Calculated properties

Compound; Symmetry; System; Theory; Remark; Result
Nb2RuIr9; #123; neutral niobium vacancy defect, calculated in a cell of 48 atoms; DFT-r2SCAN; -; near-Fermi-level density of states (DOS, window half-width ≈ 0.4 eV) 0.684 states/eV per atom
YOs2Si2(100) surface; #139; 8.2 Å slab; r2SCAN+SOC; -; near-Fermi-level density of states (DOS, window half-width ≈ 0.2 eV) 0.738 states/eV per atom
Sc3Zn4Al2; C2/m; -; r2SCAN+D3(BJ)-ATM; -; near-Fermi-level density of states (DOS, window half-width ≈ 0.2 eV) 0.617 states/eV per atom
ZrIrSn; #62; -; SCAN; -; near-Fermi-level density of states (DOS, window half-width ≈ 0.4 eV) 0.471 states/eV per atom
Mo2V2Se7Te; #8; -; rVV10; -; "near-Fermi-level density of states (DOS, window half-width ≈ 0.4 eV) 0.264 states/eV per atom; electron spin polarization in an energy window around EF -24.05 %; largest atomic spin magnetic moment 0.927 μ_B"
tetragonal perovskite SnTiO3; -; aluminum atom occupying a tin lattice site, 1/8 substitution; DFT-r2SCAN; doubtful; net spin magnetization integrated over the cell 1 μ_B
BaOsF6(11-20) surface; #148; 3.7 Å slab; DFT-r2SCAN; -; largest atomic spin magnetic moment 1.176 μ_B
Y3Ir2Pd; #65; neutral palladium-on-yttrium antisite (8-fold site), calculated in a cell of 24 atoms; v2-sregTM; -; near-Fermi-level density of states (DOS, window half-width ≈ 0.4 eV) 0.471 states/eV per atom